* Co21Ga2B6 [Fm-3m, no. 225], substitutional Ir on the Co site (Ir_Co) (next to 2 B), 1 out of 21: HISS (remark: doubtful: the cells may be in different spin or electronic states, so their differences needn't come from the stated change) density of states within about 0.4 eV of the Fermi energy 0.186 states/eV per atom, spin polarization near the Fermi level 16.00 %, total spin magnetic moment of the cell 33.63 Bohr magnetons, maximum spin magnetic moment on a single atom 2.032 Bohr magnetons
* Sc6Pd2Ga3Sn [I4mm]: PBEsol E_form -0.72 eV atom⁻¹
* LuMn6Sn6 [P6/mmm, no. 191], substitutional Sb on the Sn site (Sb_Sn) (site 2 of 3), 1 out of 18: PET-OMat-S (machine-learned potential) substitution energy 0.14 eV
* olivine manganese(III) phosphate: PBE0 (remark: not the ground state; doubtful) theoretical width of the largest electronic gap close to EF 2.842 eV